First-principles data

With r²SCAN molecular dynamics, we obtain for a primary Si recoil in Si$_{2}$N$_{2}$O (disilicon dinitride oxide) (sinoite structure, axes c < b < a, bonded to 3 N and 1 O, 200-atom cell at 0 K, recoil about 3° off the reverse of one of its bond directions (away from that neighbour), 68° from pointing at a bonded neighbour, 81° from c, passing 1.6 Å from the N atom 0.7 Å ahead, single trajectory at 42.8 eV) a number of surviving N vacancies of 0.00, a number of surviving O vacancies of 0.00, a number of surviving Si vacancies of 1, a number of displaced atoms remaining (interstitial, off-site or antisite) of 4, a number of same-species replacements of 0.00 and a final PKA displacement of 5.6 Å.